DFT results

According to BLYP, Rh1 Ta1 [P4/nmm] has an E_form of -0.45 eV/atom.
At the PBEsol level, Na1 O2 Y1 [P63/mmc] shows an E_form of -2.70 eV/atom.